Computed values

Within HSE06, the (010) surface of Sr2GeO4 (space group Fddd) (7.8 Å film) is found to have an ionization energy of 6.35 eV. Within PBEsol, a neutral H interstitial defect (H_i) in MgTa3B8 (space group P6/mmm) (48-atom supercell, elemental reference states) is found to have a defect formation energy of 0.82 eV. Sn7SiGe8 (space group P1) was studied in r2SCAN, where its lattice constant a equals 4.282 Å, its lattice constant b equals 7.400 Å and its lattice constant c equals 14.65 Å. The (100) surface of Ag4In5 (space group C2/m) (15.0 Å film) was studied in PBEsol, where its work function equals 4.17 eV.